First-principles data

- CaCd2As2 (space group P-3m1), +3% biaxial strain in the (0001) plane: DFT-PBE strain energy per atom 13.82 meV per atom, average in-plane stress (σxx + σyy)/2 (tensile > 0) 2.965 GPa
- CoNi4Si10 (space group C2/m), +3% uniaxial strain along [010], other dimensions held: MACE-MPA-0 (machine-learned potential) strain energy per atom 8.768 meV per atom, uniaxial stress (tension positive) 6.697 GPa
- trigonal WMo₃N₄ (space group P3̄m1, no. 164), -2.25% uniaxial strain along [0001]: DFT-r2SCAN (remark: doubtful) strain energy per atom 11.23 meV per atom
- tetragonal Si₃Sn (space group P4̄m2, no. 115), -0.8% biaxial strain in the (001) plane: DFT (LDA) strain energy per atom 1.231 meV per atom, average in-plane stress (σxx + σyy)/2 (tensile > 0) -1.102 GPa